{"formula": "α-quartz SiO2", "sg": "P3221", "case": "Hf on Si's site next to a vacancy of O, charge -1, spin 1/2, about C1 symmetry, nucleus: O with 2 Si at 1.59 to 1.68 Å, 3.87 Å from the atom with the most spin", "xc": "hybrid DFT (HSE06)", "remark": "a lower, rearranged state exists", "net p spin on the atom (in its PAW sphere) [electrons]": 0.009}
{"formula": "beta-Si3N4", "sg": "P63/m", "case": "O on N's site, charge -2, spin 1/2, on the N site with 3 Si at a mean 1.74 Å, about C1 symmetry, nucleus: O with 2 Si at 1.65 to 1.68 Å, part of the defect, 1.65 Å from the atom with the most spin", "xc": "hybrid DFT (HSE06)", "remark": "this charge is never the stable one", "net p spin on the atom (in its PAW sphere) [electrons]": 0.034}
{"formula": "monoclinic HfO₂", "sg": "P2₁/c, #14", "case": "Fe interstitial, charge -1, spin 1/2, about C1 symmetry, nucleus: O with 1 Fe at 2.02 Å and 3 Hf at 2.11 to 2.15 Å, 2.02 Å from the atom with the most spin", "xc": "hybrid DFT (HSE06)", "net p spin on the atom (in its PAW sphere) [electrons]": 0.013}